Calculated properties

Task: estimate the HSE result for a V_O–N complex near the a-SiO2/β-Ga2O3(-201) interface (1.0 Å from interface 1 on the β-Ga2O3 side) (remark: one site in one model; not checked against measurements).
Answer: passivation reaction energy (negative if exothermic) exchanging atoms with N2 molecules (Fermi level at mid-gap of β-Ga2O3) 1.74 eV and passivation reaction energy (negative if exothermic) from NH3, releasing 3/2 H2 (Fermi level at mid-gap of β-Ga2O3) 2.86 eV

Q: What does HISS give for defect complex of an oxygen vacancy and an added nitrogen atom near the a-HfO2/a-InGa3Zn2O8 heterointerface (at a depth of 0.2 Å in amorphous HfO2 from interface 1) (remark: one site in one model; includes a wider rearrangement of the stack; a lower structure may be missing; not checked against measurements)?
A: The passivation reaction energy at the midgap Fermi level of amorphous InGa3Zn2O8, chemical potential set by N2 molecules (negative if exothermic) is -0.92 eV and the energy change on passivation from NH3, evolving 3/2 H2, with the Fermi level at midgap of amorphous InGa3Zn2O8 (exothermic < 0) is 0.31 eV.

Task: estimate the HISS result for an O vacancy with added N near the interface of amorphous Al2O3 on amorphous InGaZnO4 (6.6 Å into the amorphous InGaZnO4 from interface 2) (remark: one site in one model; a lower structure may be missing; the defect moves or rebonds away from this site; includes a wider rearrangement of the stack; an unsure charge correction; not checked against measurements).
Answer: passivation reaction energy at the midgap Fermi level of amorphous InGaZnO4, chemical potential set by N2 molecules (negative if exothermic) -0.53 eV and energy change on passivation from NH3, evolving 3/2 H2, with the Fermi level at midgap of amorphous InGaZnO4 (exothermic < 0) 0.70 eV

Task: estimate the r²SCAN result for a near-interface V_As–N defect at Al2O3 on the cation-terminated In0.5Ga0.5As(001) surface (interface 1 (cation-terminated upper (001) face of In0.5Ga0.5As under Al2O3), 2.0 Å into In0.5Ga0.5As) (remark: one site in one model; includes a wider rearrangement of the stack; not checked against measurements).
Answer: passivation energy referenced to molecular N2 (negative = exothermic, EF at mid-gap of In0.5Ga0.5As) -0.35 eV and reaction energy for defect + NH3 → passivated defect + 3/2 H2 (negative if exothermic), Fermi level at midgap of In0.5Ga0.5As 0.64 eV